Calculated properties

## rhombohedral LaRh₆Se₈ (R-3, no. 148)
optB88-vdW results
density of states within about 0.4 eV of the Fermi energy: 0.483 states/eV per atom

## H-phase Ti₂AlC, W at the Al position (W_Al), 1 in 8
optB88-vdW results
density of states within about 0.4 eV of the Fermi energy: 0.572 states/eV per atom

## orthorhombic Co₄NiAl₃ (Cmmm, no. 65)
PBEsol results
density of states within about 0.4 eV of the Fermi energy: 0.811 states/eV per atom
spin polarization near the Fermi level: -18.72 %
highest spin magnetic moment among all atomic sites: 0.381 μ_B
E_MAE (easy axis > 0): -0.013 meV/atom
MAE per unit volume (positive for easy-axis anisotropy): -0.193 MJ/m³
orbital moment m_orb of the most strongly magnetic element: 0.047 μ_B

## hexagonal TiFeP (P-62m, no. 189), S at the P position (S_P) (next to 3 Fe and 6 Ti), 1 in 9
PBEsol results
density of states within about 0.4 eV of the Fermi energy: 0.742 states/eV per atom

## monoclinic Zr₂Ta₃Ge₄ (P2₁/c, no. 14)
HSEsol results
density of states within about 0.4 eV of the Fermi energy: 0.294 states/eV per atom

## La2AlGe2 (P4/mbm), neutral Al-on-Ge antisite, 30-atom cell
r2SCAN+SOC results
density of states within about 0.4 eV of the Fermi energy: 0.448 states/eV per atom

## orthorhombic Ba₂PtSi (Amm2, no. 38), Cs at the Ba position (Cs_Ba) (next to 6 Ba, 3 Pt and 4 Si), 1 in 16
OFR2 results
density of states within about 0.4 eV of the Fermi energy: 0.605 states/eV per atom

## hexagonal Ru₃Rh (P6₃/mmc, no. 194), Cu at the Ru position (Cu_Ru), 1 in 18
PBEsol results
density of states within about 0.4 eV of the Fermi energy: 0.923 states/eV per atom

## tetragonal MgLa₂Au₃Ga₄ (P-4m2, no. 115), neutral Ga monovacancy (V_Ga) (site 2 of 3), 30-atom cell
SOGGA results
density of states within about 0.4 eV of the Fermi energy: 0.563 states/eV per atom

## monoclinic La₃GeSe₂ (C2/m, no. 12)
r2SCAN results
density of states within about 0.4 eV of the Fermi energy: 0.352 states/eV per atom

## cubic Ca₃Ru₄Ge₄ (I-43m, no. 217)
LDA results
density of states within about 0.4 eV of the Fermi energy: 0.547 states/eV per atom

## tetragonal Zr₅NbAu₂ (P-4m2, no. 115)
revTPSS results
density of states within about 0.4 eV of the Fermi energy: 0.923 states/eV per atom